* GaBiO4 in Cmmm, +6.75% shear strain between [100] and [001]: PBEsol total energy per atom referenced to zero strain 9.798 meV per atom, tangential stress 3.927 GPa
* VPt3 in Pm-3m: HSE06 calculated electronic band gap 0.00 eV
* LaLuSbTe in R3m: MACE-MPA-0 (machine-learned potential) Voigt–Reuss–Hill shear modulus 27.22 GPa, modulus of elasticity (Hill average) 70.19 GPa, C11 91.18 GPa, C12 32.79 GPa, C13 44.41 GPa, C33 74.34 GPa
* Li2CuP in F-43m: PBEsol bulk modulus B_0 79 GPa